Simulation summary

When Ag1 Hf1 Zr1 in I4mm, #107 is calculated with SCAN (remark: doubtful: it includes the strain energy of another functional's geometry), the E_form is -0.15 eV per atom.
We ran r²SCAN on S1 Se1 Te1 Zn3 in Imm2, #44 (-3% uniaxial strain parallel to [010]) and found that its atomic volume is 23.1 Å^3/atom.
When In1 Nb1 Ru1 Sc1 in P4mm, #99 is calculated with PET-MAD-S 1.6 (machine-learned potential), the Voigt–Reuss–Hill shear modulus is 52.31 GPa, the Young's modulus E in the Hill approximation is 134.0 GPa, the C11 is 219.1 GPa, the C12 is 60.97 GPa, the C13 is 61.43 GPa and the C33 is 133.7 GPa.
When Mg2Zn4Se5Te in Cm (-1% biaxial strain in the (100) plane) is calculated with evGW@r²SCAN, the calculated direct band gap is 2.778 eV.
When Cu1 S2 Sc4 Se1 in P2/m, #10 is calculated with MACE-MPA-0 (machine-learned potential), the Voigt–Reuss–Hill shear modulus is 47.33 GPa, the Young's modulus E in the Hill approximation is 120.2 GPa, the ν_VRH is 0.270, the polycrystalline P-wave velocity is 5.900 km s⁻¹, the aggregate shear-wave velocity VS is 3.313 km s⁻¹ and the Debye temperature derived from elastic moduli is 414.2 K.
We ran LDA on beta-cristobalite SiO2 in I-42d (+4.5% shear strain between [100] and [001]) and found that its conduction-band effective mass is 1.01 m0. As measured, SiO2 (amorphous) has an electron mass of 0.5 m_e (film, tunnelling effective mass, thermally grown thin oxide, Fowler-Nordheim tunnelling).
When Co1 Fe1 Hf8 Zn2 in I4/mmm, #139 is calculated with PET-OMat-S (machine-learned potential), the C44 is 57.86 GPa, the ν_VRH is 0.312, the polycrystalline P-wave velocity is 3.822 km s⁻¹, the aggregate shear-wave velocity VS is 1.996 km s⁻¹ and the Debye temperature derived from elastic moduli is 250.3 K.
When Hf3TiN2 in Amm2 (+1% biaxial strain in the (001) plane, other dimensions held) is calculated with r²SCAN, the average nearest-neighbor distance ⟨dNN⟩ is 2.175 angstrom, the shortest Ti–neighbor distance in the first coordination shell is 2.122 angstrom and the longest Ti–X distance (X = first-shell neighbor) is 2.124 angstrom.
We ran BEEF-vdW on Fe6 N2 Ni1 Pt1 in P4/mmm, #123 (P4/mmm ordered phase, 33% dissimilar pairs) (remark: doubtful: it includes the strain energy of another functional's geometry) and found that its configurational energy (Fm3̄m ordering taken as zero) is -2.123 meV/atom.
When ordered GaP₀.₂₅As₀.₂₅Sb₀.₅ in Amm2, #38 (under 1 GPa) is calculated with HSE06, the calculated band gap Eg is 0.77 eV.
When C1 Si3 Sn4 in Amm2, #38 (+1% equibiaxial strain in (001)) is calculated with PET-MAD-S 1.6 (machine-learned potential), the strain energy is 1.434 meV/atom and the mean biaxial stress (tension positive) is 0.939 GPa.
We ran rVV10 on C₂H₆Br₅SeTa in Cmc2₁, #36 (remark: doubtful) and found that its conduction-band effective mass is 3.84 m0.
We ran HSE06 on ordered Sr₀.₅Ca₀.₅Sn₀.₅Ge₀.₅Se₂ in P1, #1 and found that its density is 4.675 g/cm³, its average nearest-neighbor distance ⟨dNN⟩ is 2.814 angstrom, its cell parameter a is 8.630 angstrom, its cell length b is 8.652 angstrom and its lattice constant c is 11.29 angstrom.
When Fe3 Ni1 O6 in Cmmm, #65 is calculated with r²SCAN (remark: not the ground state; doubtful), the density is 5.681 g/cm³, the cell parameter a is 6.880 angstrom, the cell length b is 9.481 angstrom, the lattice constant c is 2.888 angstrom and the Fe-site bond length averaged over the 4 nearest neighbours is 1.852 angstrom.
When ordered Si₀.₅Ge₀.₂Sn₀.₃ in Imm2, #44 is calculated with PET-MAD-S 1.6 (machine-learned potential), the Debye temperature derived from elastic moduli is 333.9 K.
When Pb4 Se1 Sn3 Te6 in C2/m, #12 is calculated with PET-OMat-S (machine-learned potential), the E_form is -0.37 eV per atom.
We ran rVV10 on C₁₂H₃₂N₂S₉ in C2, #5 (remark: without LO-TO splitting) and found that its highest Γ-point phonon frequency is 3267 cm^-1.
When Ca1 Co2 Si2 in I4/mmm, #139 is calculated with MS0, the N(E) within ~0.2 eV of EF is 0.307 states/eV per atom.
When stannite Cu₂ZnGeTe₄ (+0.5% equibiaxial strain in (110)) is calculated with N12, the strain energy is 0.265 meV/atom and the mean biaxial stress (tension positive) is 0.470 GPa.
We ran MACE-MPA-0 (machine-learned potential) on Al5 Bi2 P1 Sb2 in I4̄m2, #119 (remark: without LO-TO splitting) and found that its highest Γ-point phonon frequency is 336 cm^-1.
We ran PET-OMat-S (machine-learned potential) on Ca1 O3 Zn2 in P3m1, #156 (under 3 GPa) and found that its atomic volume is 13.7 Å^3/atom.
We ran GFN1-xTB (tight binding) on Ti₂S₃ (titanium sesquisulfide) in R3̄, #148 (-1.5% uniaxial strain parallel to [112̄0]) (remark: doubtful: it relaxed to a cell whose proportions differ from the given one's by over 8%) and found that its atomic volume is 17.7 Å^3/atom.
We ran GGA-PBEsol on Fe1 Ni12 Pt3 in P4/mmm, #123 (under 2 GPa) and found that its atomic volume is 11.3 Å^3/atom.
When Pt1 Ta2 in I4/mmm, #139 is calculated with revTPSS, the E_form is -0.42 eV per atom.